Simulation summary

* orthorhombic K2HfH2F4 in Amm2: rSCAN (remark: doubtful: it includes the strain energy of another functional's geometry) ΔH_mix relative to K2HfH6 (P-62m) and K2HfF6 (P-62m) 8.510 meV/atom